Calculated properties

compound & system & method & remark & result \\
\hline
Ti diffusion along the Σ13 (510)[001] symmetric tilt grain boundary in bcc Mo & - & RPBE & the same calculation in r2SCAN missed its lab check & ΔE$_{sub}$ of Ti relative to the most stable Ti state there 0.00 eV; substitutional titanium–molybdenum vacancy pair energy relative to the most stable titanium state there 1.15 eV; relative stability of the Ti interstitial/interstitialcy (energy above the lowest-energy Ti state there) 1.44 eV \\
Ti diffusion along the coincidence interface of Rh(111) with Ta-terminated WC-type TaN(0001) & matched at 16:13 surface cells, rotated by 13.9°, TaN strained by 1.5% and 1.5% & DFT-PBEsol & the same calculation in r2SCAN missed its lab check; an idealized interface & ΔE$_{sub}$ of Ti relative to the most stable Ti state there 0.00 eV; substitutional titanium–rhodium vacancy pair energy relative to the most stable titanium state there 1.50 eV \\
Ti diffusion along the coincidence interface of Cu(111) with Ru(0001) & matched at 13:12 surface cells, rotated by 16.1°, Ru strained by -2.7% and -2.7% & RPBE & the same calculation in r2SCAN missed its lab check; an idealized interface & ΔE$_{sub}$ of Ti relative to the most stable Ti state there 0.00 eV; substitutional titanium–copper vacancy pair energy relative to the most stable titanium state there 0.73 eV \\
Ti diffusion along the Σ5 (001) twist grain boundary in fcc Ir & - & RPBE & the same calculation in r2SCAN missed its lab check & ΔE$_{sub}$ of Ti relative to the most stable Ti state there 0.00 eV; substitutional titanium–iridium vacancy pair energy relative to the most stable titanium state there 1.16 eV; relative stability of the Ti interstitial/interstitialcy (energy above the lowest-energy Ti state there) 2.31 eV \\